{"compound": "NTa", "space_group": "P-6m2, No. 187", "system": "vacancy-mediated germanium diffusion, substituting for N, as a complex with a vacant N site", "method": "r²SCAN", "Bader charge on Ge in the most stable configuration [e]": -1.05, "μ(Ge) in the lowest-energy state [μ_B]": 0, "ground-state relaxation volume [Å^3]": 13.6, "nearest germanium-tantalum separation in the lowest-energy state [Å]": 2.35, "nearest germanium-nitrogen separation in the lowest-energy state [Å]": 2.94}
{"compound": "single Hf adatom at a type-A step edge (square microfacet) of Ir(111)", "method": "RPBE", "adatom energy at the step bottom relative to the terrace [eV]": -1.289}